DFT results

We ran HISS on an As dopant on a Se site in SnAuScS2Se (space group Cmcm, #63) (1 out of 6) and found that its calculated widest gap near the Fermi level is 0.536 eV and its calculated gap between filled and empty levels is 0.000 eV.
We ran HSE06 on a Cd dopant on an In site (site 2 of 3) in In4CuAg3Te8 (space group P-4, #81) (1 out of 8) and found that its calculated widest gap near the Fermi level is 0.939 eV and its calculated gap between filled and empty levels is 0.000 eV.
We ran PBEsol on NbTa2 (space group P-3m1, #164) and found that its volume is 17.6 Å³/atom.
We ran PBEsol on a (100) slab of Ag2LaSi2 (space group I4/mmm, #139) (8.5 Å slab) and found that its work function is 3.91 eV.